Simulation summary

crystal	space group	system	method	remark	result
La<sub>3</sub>Ag<sub>2</sub>Ga<sub>4</sub>	C2/m	-	r2SCAN	-	D(E) averaged from about 0.2 eV below to about 0.2 eV above E<sub>F</sub> 0.579 states/eV per atom
Nb5Mn4Ru	P4/mmm	(110) surface, 4.3 Å film	PBEsol	-	D(E) averaged from about 0.2 eV below to about 0.2 eV above E<sub>F</sub> 1.180 states/eV per atom; spin polarisation of the electronic states near the Fermi level -23.42 %; maximum local spin moment 1.680 μB
CeSbTe	-	(001)-oriented film, about 9 Å thick, with S for the outermost Te	PBEsol+SOC	-	D(E) averaged from about 0.2 eV below to about 0.2 eV above E<sub>F</sub> 2.944 states/eV per atom; maximum local spin moment 0.652 μB; largest magnitude of the atomic orbital moment μ<sub>L</sub> 0.939 μB
TaNb<sub>2</sub>W<sub>2</sub>Mo	-	(100)-oriented film, about 10 Å thick (on the ordered crystal's own axes), with Co for the outermost Mo	BLYP	-	D(E) averaged from about 0.2 eV below to about 0.2 eV above E<sub>F</sub> 1.073 states/eV per atom; spin polarisation of the electronic states near the Fermi level -9.24 %; maximum local spin moment 0.941 μB
SrCrNiP<sub>2</sub>	I-4m2	(100)-oriented surface, 11.4 Å film	PBEsol	-	D(E) averaged from about 0.2 eV below to about 0.2 eV above E<sub>F</sub> 0.561 states/eV per atom; spin polarisation of the electronic states near the Fermi level -2.25 %; maximum local spin moment 2.513 μB
MnGaB	Cmmm	(110)-oriented surface, 11.1 Å film	HSE06	-	D(E) averaged from about 0.2 eV below to about 0.2 eV above E<sub>F</sub> 0.263 states/eV per atom; spin polarisation of the electronic states near the Fermi level -19.76 %; maximum local spin moment 3.292 μB
ZrTiAs<sub>2</sub>	P6<sub>3</sub>mc	-	LDA	-	D(E) averaged from about 0.2 eV below to about 0.2 eV above E<sub>F</sub> 0.409 states/eV per atom
moly disilicide (MoSi<sub>2</sub>)	Pnma	(001)-oriented surface, 4.2 Å film	r2SCAN	-	D(E) averaged from about 0.2 eV below to about 0.2 eV above E<sub>F</sub> 0.325 states/eV per atom
Ti<sub>4</sub>Ru<sub>5</sub>Ge	P4/mmm	(110)-oriented surface, 8.6 Å film	PBEsol	doubtful	D(E) averaged from about 0.2 eV below to about 0.2 eV above E<sub>F</sub> 0.593 states/eV per atom
Fe<sub>2</sub>Pd<sub>5</sub>	C2/c	(001)-oriented surface, 3.5 Å film	HSE06	-	D(E) averaged from about 0.2 eV below to about 0.2 eV above E<sub>F</sub> 0.276 states/eV per atom
InSn2Se4	I-42d	(110) surface, 10.4 Å film	r2SCAN	-	D(E) averaged from about 0.2 eV below to about 0.2 eV above E<sub>F</sub> 0.398 states/eV per atom
SnSb<sub>3</sub>	R-3m	(10-11)-oriented surface, 12.3 Å film	PBEsol	doubtful	D(E) averaged from about 0.2 eV below to about 0.2 eV above E<sub>F</sub> 0.380 states/eV per atom